Fe14 Ge1 Mn1 in Cmmm, orthorhombic; r²SCAN+SOC; orbital moments (spins along b, Mn): 0.002 μB; orbital moments (spins along c, Mn): 0.005 μB
CaCuCrS3 in P21/m; r²SCAN+SOC; orbital moments (spins along [1 0 0.69], Cr): -0.018 μB
Co1 Fe1 Sc1 Ti1 in F-43m, cubic; r²SCAN+SOC; orbital moments (spins along c, Fe): 0.018 μB; orbital moments (spins along c, Co): 0.039 μB; orbital moments (spins along a, Fe): 0.021 μB; orbital moments (spins along a, Co): 0.039 μB
Fe3 Ga1 Ge2 in P6/mmm, hexagonal; r²SCAN+SOC; orbital moments (spins along c, Ga): 0.000 μB; orbital moments (spins along a, Fe): 0.051 μB; orbital moments (spins along a, Ga): -0.003 μB
Cu1 Mn1 Te2 in P-4m2, tetragonal; r²SCAN+SOC; orbital moments (spins along c, Mn): 0.040 μB; orbital moments (spins along c, Te): 0.033 μB; orbital moments (spins along [110], Mn): 0.039 μB; orbital moments (spins along [110], Te): 0.032 μB
Ga5 Ir6 Mn1 in Cmmm, orthorhombic; r²SCAN+SOC; orbital moments (spins along b, Mn): 0.043 μB; orbital moments (spins along a, Mn): 0.045 μB
Ge1 Mg1 Mn1 in Pnma, orthorhombic; r²SCAN+SOC; orbital moments (spins along c, Mn): 0.015 μB; orbital moments (spins along a, Mn): 0.015 μB
Fe3C in R-3c; r²SCAN+SOC; orbital moments (spins along c, Fe): 0.054 μB; orbital moments (spins along c, C): -0.002 μB; orbital moments (spins along a, Fe): 0.052 μB; orbital moments (spins along a, C): -0.003 μB
Al3 La1 Mn2 in P6/mmm, hexagonal; r²SCAN+SOC; orbital moments (spins along c, La): 0.010 μB; orbital moments (spins along c, Mn): 0.000 μB; orbital moments (spins along a, La): -0.002 μB; orbital moments (spins along a, Mn): 0.010 μB
TiAg4 in I4/m; r²SCAN+SOC; orbital moments (spins along c, Ti): -0.001 μB; orbital moments (spins along a, Ti): 0.009 μB
Cr1 Ni1 Rh6 in P4/mmm, tetragonal; r²SCAN+SOC; orbital moments (spins along c, Cr): 0.012 μB; orbital moments (spins along a, Cr): 0.013 μB
Hf2Ni9Cu in P4/mmm; r²SCAN+SOC; orbital moments (spins along [110], Hf): -0.002 μB; orbital moments (spins along [110], Cu): 0.002 μB